Co2C (#60), in the unit cell of Co2N
functional: HSEsol
calculated band gap: 0.00 eV